Computed values

FeRhAl2 (110) [P4/mmm, no. 123], 6.2 Å film | BEEF-vdW | density of states within about 0.2 eV of the Fermi level: 0.720 states/eV per atom | spin polarisation near the Fermi level: -49.83 % | largest spin moment on one atom: 2.168 μB